Computed values

crystal, symmetry, system, theory, result
Hf4GaS8, No. 216, -, MS0, calculated band gap 0.00 eV
Cd5HgO6, No. 12, -, optB88-vdW, density of states within about 0.4 eV of the Fermi level 0.295 states/eV per atom
TiMoS2Te2, P-6m2, +2.25% biaxial strain in the (0001) plane, r2SCAN+rVV10, net moment 0.03 μB per atom
TiPt2SSe5, No. 156, +2% biaxial strain in the (0001) plane, v2-sregTM, density of states within about 0.2 eV of the Fermi level 0.212 states/eV per atom
Pt2NiSi, No. 69, -, DFT (PBEsol), energy of formation -0.57 eV per atom
Co2C, Pnnm, -2.25% uniaxial strain along [100], DFT (r2SCAN), "energy relative to the unstrained cell 3.233 meV/atom; uniaxial stress, positive in tension -5.073 GPa"
Ti4CuAl, No. 123, -0.75% biaxial strain in the (110) plane, MACE-MPA-0 (machine-learned potential), volume 16.0 Å³ per atom
Mg2Cd3ZnS6, No. 10, -1% uniaxial strain along [001], DFT (r2SCAN), lattice constant a 6.574 Å; lattice constant b 3.789 Å; lattice constant c 9.203 Å; density 4.663 g/cm³; mean distance to the nearest neighbour 2.550 Å; shortest distance from Cd to its first shell of neighbours 2.594 Å